{"formula": "MnCu2SbS4", "sg": "I-42m, #121", "xc": "r2SCAN+rVV10", "density of states N(E) averaged over approximately EF ± 0.4 eV [states/eV per atom]": 0.274, "spin polarization around the Fermi energy [%]": 31.51, "largest single-site spin moment (m_max) [μ_B]": 4.175}
{"formula": "InZn2Sb2", "sg": "P-3m1, #164", "xc": "OFR2", "volume per atom [Å³ per atom]": 24.3}